Computed values

optB88-vdW//r2SCAN+rVV10 run on Mo(110), with half a layer of O in threefold hollows (2×1), tetrakis(dimethylamido)hafnium adsorbed on a full inhibitor layer of aniline (bound by aniline → C6H6N* + ½ H2; 3.9 per nm²), less one molecule per cell,, 1.82 nm² cell (remark: not checked against measurements) finished: molecular adsorption energy (negative if bound) = -1.12 eV
rev-vdW-DF2//r2SCAN+rVV10 run on amorphous SiO2 with 4.1 OH per nm², (cyclopentadienyl)tris(dimethylamido)hafnium adsorbed on a full inhibitor layer of octylphosphonic acid (bound by OctPO3H2 + OH* → PC8H18O3* + H2O; 4.1 per nm²), less one molecule per cell,, 1.45 nm² cell (remark: not checked against measurements; one patch of a glass that a learned potential made; the reference layer relaxed to a lower form; the slab has a lower form) finished: molecular adsorption energy (negative if bound) = -0.78 eV
transition-state theory on optB88-vdW//r2SCAN+rVV10 run on clean (100)-oriented TiN surface, reaction AlHMe2 → C2H6Al* + H* (by C-H scission, on the surface's metal atoms; AlHMe2 = hydridodimethylaluminium) at a full inhibitor layer of aniline (bound by aniline → C6H6N* + ½ H2; 4.5 per nm²), less one molecule per cell,, 10 Pa gas pressure, 1.78 nm² cell (remark: not checked against measurements; with estimated vibrations) finished: log10[k(250 °C)/s⁻¹] for the adsorbed precursor state reacting = -9.0
transition-state theory on rev-vdW-DF2//r2SCAN+rVV10 run on clean (0001) surface of ruthenium, reaction Ru(EtCp)2 → C14H17Ru* + H* (by C-H scission; Ru(EtCp)2 = bis(ethylcyclopentadienyl)ruthenium) at a full inhibitor layer of pinacolborane (bound by HBpin → BC6H12O2* + ½ H2; 2.5 per nm²), 10 Pa gas pressure, 1.57 nm² cell (remark: not checked against measurements; with estimated vibrations) finished: Arrhenius activation energy Ea with the adsorbed state as initial state, T = 250 °C = 1.69 eV, log10[k(250 °C)/s⁻¹] for the adsorbed precursor state reacting = -3.4, log10(k_rev/s⁻¹) at 250 °C = 7.3, log10 of the reaction probability per impingement at T = 250 °C = -17.4
transition-state theory on r2SCAN+rVV10 run on amorphous HfO2 surface bearing 6.7 OH groups per nm², reaction O-H* + Mo(NMe2)4 → O-Mo(NMe2)3* + HNMe2 (Mo(NMe2)4 = tetrakis(dimethylamido)molybdenum), 10 Pa gas pressure, 1.19 nm² cell (remark: this method missed its lab check on sticking probabilities; a spin crossing wasn't calculated; its electronic state is in doubt; one patch of a glass that a learned potential made; the path was followed in a higher electronic state) finished: log10(k_rev/s⁻¹) at 250 °C = 3.8, log10 of the reaction probability per impingement at T = 250 °C = 0.0
transition-state theory on optB88-vdW//r2SCAN+rVV10 run on clean (110) surface of tungsten, reaction Ru(tmm)(CO)3 → Ru(tmm)(CO)2* + CO* (Ru(tmm)(CO)3 = tricarbonyl(trimethylenemethane)ruthenium) at a full inhibitor layer of butanal (bound by butanal → C4H7O* + ½ H2; 4.0 per nm²), less one molecule per cell,, 10 Pa gas pressure, 1.48 nm² cell (remark: not checked against measurements; from a constrained structure, not a true saddle; the inhibitors move aside, over an unknown barrier; the rate leaves out the wait in a deeper state, so may be far too fast; the top may be a constrained point on the way into the layer; the top may be too high; with estimated vibrations) finished: log10[k(250 °C)/s⁻¹] for the adsorbed precursor state reacting = -2.0, log10(k_rev/s⁻¹) at 250 °C = -12.4, log10 of the reaction probability per impingement at T = 250 °C = -10.4
transition-state theory on rev-vdW-DF2//r2SCAN+rVV10 run on clean (110) surface of copper, reaction RuO4 → RuO3* + O*, 10 Pa gas pressure, 1.08 nm² cell (remark: this method missed its lab check on sticking probabilities) finished: Arrhenius activation energy Ea with the adsorbed state as initial state, T = 250 °C = 0.38 eV, log10[k(250 °C)/s⁻¹] for the adsorbed precursor state reacting = 9.2, log10(k_rev/s⁻¹) at 250 °C = 6.2, log10 of the site-normalised forward rate (s⁻¹) at 250 °C, reverse step neglected = 4.3